DFT results

Formula & Symmetry & System & Method & Result & measured \\
\hline
MoSiAs & P4/nmm, no. 129 & - & GGA-PBEsol & heat of formation -0.33 eV/atom & - \\
BiNb2Ge2Sb & P4mm, no. 99 & +0.8% biaxial strain in the (100) plane & PET-MAD-S 1.6 (machine-learned potential) & atomic volume 20.0 Å^3/atom & - \\
SrCaTiSnO6 & Pmm2 & - & r²SCAN & heat of formation -2.91 eV/atom & - \\
WCS & C2/m, no. 12 & at 10 GPa & rev-vdW-DF2 & calculated energy gap 0.00 eV & - \\
MnSe & R-3m & at 6 GPa & GGA-PBE & net magnetization 0.00 μB/atom & - \\
copper monobromide & - & isolated sheet & PET-OMat-S (machine-learned potential) & mean 2D Young's modulus 23.34 N/m & - \\
CaCuGaP2 & I-4m2, no. 119 & - & WC & elastic stiffness c11 170.4 GPa; elastic stiffness c12 33.32 GPa; elastic stiffness c13 38.59 GPa; elastic stiffness c33 119.5 GPa; elastic stiffness c44 -5.28 GPa & - \\
Fe2PCl & - & isolated sheet, +1% uniaxial strain along a shortest lattice vector, other dimensions held & PET-OMat-S (machine-learned potential) & E_strain 0.360 meV atom⁻¹; uniaxial stress as force per unit width (positive for tension) 0.386 N/m & - \\
strontium titanium trioxide & Pm-3m, no. 221 & on the lattice of SrMnO3 & PET-OMat-S (machine-learned potential) & bulk elastic modulus 209 GPa & unstrained SrTiO3 (Pm-3m): bulk modulus = 172 GPa \\
Zn2Bi & I41/amd & - & GGA-PBEsol & D_calc 9.507 g cm⁻³; average distance from each atom to its closest neighbor 2.893 Å; unit-cell parameter a 5.571 Å; c 7.649 Å; average distance from the Bi site to its 16 nearest neighbors 3.271 Å & - \\
La2YLuO6 & P3m1, no. 156 & -1% biaxial strain in the (0001) plane & SevenNet-l3i5 (machine-learned potential) & atomic volume 14.8 Å^3/atom & - \\
Zr2HfCN2 & I4/mmm, no. 139 & - & GGA-PBE & DOS near E_F (about ±0.2 eV) 0.263 states/eV per atom & - \\